First-principles data

LC-ωPBE predicts that Ga2Te2Se (I4_1md) (remark: doubtful: the cell is unstable against strain in DFT) has a single-crystal elastic constant C44 of 17.40 GPa, a ν (Hill average) of 0.301, a polycrystalline longitudinal sound velocity of 3.045 km s⁻¹, a transverse elastic wave velocity in the polycrystal of 1.626 km s⁻¹ and a Debye temperature (elastic) of 167.9 K.
PET-OMat-S (machine-learned potential) predicts that W2Ru3Al3 (P-6m2) has a single-crystal elastic constant C44 of 38.81 GPa, a ν (Hill average) of 0.372, a polycrystalline longitudinal sound velocity of 5.326 km s⁻¹, a transverse elastic wave velocity in the polycrystal of 2.403 km s⁻¹ and a Debye temperature (elastic) of 329.5 K.
PET-OMat-S (machine-learned potential) predicts that hafnium germanate (HfGeO4) (I4_1/amd) has a single-crystal elastic constant C44 of 87.40 GPa, a highest phonon frequency at q = 0 for the cell used in the calculation of 870.9 1/cm, a ν (Hill average) of 0.311, a polycrystalline longitudinal sound velocity of 6.561 km s⁻¹, a transverse elastic wave velocity in the polycrystal of 3.435 km s⁻¹ and a Debye temperature (elastic) of 501.9 K.
PET-OMat-S (machine-learned potential) gives Hg5S2Te3 (R3m) a single-crystal elastic constant C44 of 11.09 GPa, a ν (Hill average) of 0.347, a polycrystalline longitudinal sound velocity of 2.722 km s⁻¹, a transverse elastic wave velocity in the polycrystal of 1.319 km s⁻¹ and a Debye temperature (elastic) of 137.8 K.